Within r²SCAN-D4//ωB97X-D3(BJ), e + SrO → Sr+ + O- + e (ion-pair production, gas phase) (remark: not checked against measurements) is found to have a thermochemical threshold energy at 0 K of 8.72 eV.

Within B2GP-PLYP-D3(BJ)//ωB97X-D3(BJ), the gas-phase dissociative ionization e⁻ + AuMe3 → AuMe2⁺ + CH3 + 2 e⁻ (remark: not checked against measurements) is found to have a thermochemical threshold energy at 0 K of 9.03 eV.

Within CCSD(T)//ωB97X-D3(BJ), the reaction ZrFCl2(g) + e⁻ → ZrCl2(g) + F⁻(g) (remark: not checked against measurements) is found to have a thermochemical threshold energy at 0 K of 3.53 eV.

the dipolar dissociation (DD) channel e⁻ + Co(SiCl3)(CO)2 → [SiCl3]⁻ + [Co(CO)2]⁺ + e⁻ (gas phase) was studied in B2GP-PLYP-D3(BJ)//ωB97X-D3(BJ) (remark: not checked against measurements; a ground state's spin is unsure), where its thermochemical threshold energy at 0 K equals 6.23 eV.

Within B2GP-PLYP-D3(BJ)//ωB97X-D3(BJ), e + CH3CF2 → CH3 + CF2+ + 2e (dissociative ionization, gas phase) (parent molecule: 1,1-difluoroethyl radical) (remark: not checked against measurements) is found to have a thermochemical threshold energy at 0 K of 13.84 eV.

Within ωB97M-V//ωB97X-D3(BJ), the gas-phase ion-pair formation e⁻ + Ta(O)H → TaO⁺ + H⁻ + e⁻ (remark: not checked against measurements; a ground state's spin is unsure) is found to have a thermochemical threshold energy at 0 K of 9.76 eV.

the gas-phase electron-impact dissociative ionization CFI + e⁻ → I⁺ + CF + 2e⁻ was studied in r²SCAN-D4//ωB97X-D3(BJ), where its thermochemical threshold energy at 0 K equals 12.48 eV.

the gas-phase dissociative ionization e⁻ + AsHPh → AsPh + H⁺ + 2 e⁻ was studied in CCSD(T)//ωB97X-D3(BJ) (remark: not checked against measurements), where its thermochemical threshold energy at 0 K equals 16.49 eV.

the gas-phase dissociative electron attachment e⁻ + nBu → nPr⁻ + CH2 (parent molecule: butyl radical) was studied in CCSD(T)//ωB97X-D3(BJ) (remark: not checked against measurements), where its thermochemical threshold energy at 0 K equals 4.18 eV.

the gas-phase dissociative electron attachment e⁻ + Si(OMe)3(OiPr) → Si(OMe)3⁻ + OiPr was studied in ωB97M-V//ωB97X-D3(BJ) (remark: not checked against measurements), where its thermochemical threshold energy at 0 K equals 3.93 eV.

Within PBE0-D3(BJ)//ωB97X-D3(BJ), the gas-phase ion-pair formation e⁻ + GaH3(py) → GaH3⁻ + pyridine⁺ + e⁻ (py: pyridine) (remark: not checked against measurements) is found to have a thermochemical threshold energy at 0 K of 9.54 eV.

Within B2GP-PLYP-D3(BJ)//ωB97X-D3(BJ), the electron-induced cleavage of a free Si2H3 molecule into neutral SiH2, the SiH⁺ fragment ion and 2 outgoing electrons (parent molecule: disilenyl radical) (remark: not checked against measurements) is found to have a thermochemical threshold energy at 0 K of 10.32 eV.